Formula & Space group & Case & Method & Remark & Result & measured \\
\hline
MgCoGa2 & I4/mmm, no. 139 & - & r²SCAN+rVV10, for the best-conducting or the mean polarisation & above a zero of ε1 at 0.90 eV that is too damped to count & lowest plasmon energy for the most conductive or the average polarisation 15.11 eV & - \\
KMo3Se3 & P63/m & - & DFT (r2SCAN) & - & V/N 23 Å3/atom & - \\
Tb4Mn3GeO14 & R-3m, no. 166 & (11-20) slab & r²SCAN+rVV10 & - & surface energy 2.0 J/m^2 & - \\
Li2Ca6Sc4O11 & R-3m, no. 166 & - & DFT (r2SCAN) & - & transparency bandwidth above the lowest plasmon energy 0.00 eV; photon-energy span of the hyperbolic band 0.03 eV; metric chroma (C*) 30; CIE L* 35; a* 23; b* (yellowness/blueness) 18 & - \\
K2Au3 & Immm & - & DFT (r2SCAN) & - & heat of formation -0.4 eV/atom & - \\
LaIrSb3 & Pbcm, no. 57 & (102) slab & DFT (r2SCAN) & - & surface energy 0.9 J/m^2 & - \\
La2LuYTi4O10S4 & Amm2, no. 38 & - & DFT (r2SCAN) & - & bulk modulus B 134 GPa & - \\
Al3Ge2As3 & R3m & - & DFT (r2SCAN) & - & calculated bandgap 1.2 eV & - \\
NaAlBiSb3 & Pnma, no. 62 & - & r²SCAN+rVV10 & - & heat of formation -0.2 eV/atom & - \\
Na2MgZrS4 & P2/m, no. 10 & gap: G0W0 & the Bethe-Salpeter equation (on r²SCAN's bands, from G0W0's gap), with any spin-orbit correction & - & excitation energy of the lowest optically active exciton, including any spin-orbit correction 2.24 eV & - \\
CdTe4 & P3_121, no. 152 & - & r²SCAN+rVV10 & - & calculated density 6.41 g/cm3; cohesive energy of the solid 2.42 eV/atom & - \\
Na2Zn4W4SiO16F6 & C2/m, no. 12 & - & HSEsol & - & heat of formation -2.3 eV/atom & - \\
MgAuGa & Pnma & (100) surface & DFT (r2SCAN) & - & workfunction 3.6 eV & - \\
Ni5Al6O14 & Cmmm, no. 65 & - & hybrid DFT (HSE06) & - & calculated direct band gap 4.15 eV & - \\
LiInP & P6_3/mmc, no. 194 & - & ensemble Monte Carlo (on r²SCAN's valleys corrected by HSE06) & with couplings borrowed from higher states & drift velocity of electrons in an electric field of 100 kV/cm 0.55 10⁷ cm/s & - \\
gallium nitride & P6_3mc, no. 186 & - & hybrid DFT (HSE06) & - & calculated bandgap 2.0 eV & GaN (2H, P63mc): band gap 3.44 eV (direct) \\